We ran LDA on SnPbCSe (R3m) and found that its formation enthalpy is 0.62 eV/atom. When Pb2TiNbO6 (P4/mmm) is calculated with PBE, the volume per atom is 13.1 Å³ per atom.